[r²SCAN+rVV10] trigonal BaMg2Bi2(0001)/cubic sodium selenide (111) junction: ideal work of separation (W_sep) = 0.914 J m⁻², shortest interatomic distance across the interface = 2.67 angstrom, interfacial dipole energy = 1.61 eV
[a dielectric-dependent hybrid with spin–orbit coupling] β-Al0.5In0.25Ga1.25O3/β-Al1.5In0.25Ga0.25O3 heterojunction, strained to β-Al1.5In0.25Ga0.25O3 (010): CBM of the second layer relative to the first layer = 0.785 eV, theoretical energy gap of the first layer = 5.23 eV, theoretical energy gap of the second layer = 6.36 eV
[r²SCAN with HSE06 band edges] indium arsenide (100)/titanium nitride interface (remark: this method failed a lab check: a barrier's change between two contacts on one III–V crystal; this method failed a lab check: a barrier's change between two nitrides or other such compounds on Si or Ge): Schottky barrier height for electrons = -0.480 eV, Schottky barrier height for holes = 0.730 eV
[r²SCAN+rVV10 with HSE06 band edges] hexagonal zinc oxide (11-20)/monoclinic InGa3N4(010) [wurtzite (11-20)] interface: VBM of the film relative to the substrate = -0.922 eV, CBM of the film relative to the substrate = -0.588 eV